DFT results

## Na$_{3}$OsO$_{5}$ (P3$_{1}$21)
DFT (r2SCAN) results
Os–O nearest-neighbor distance: 1.75 Å
Na–O nearest-neighbor distance: 2.30 Å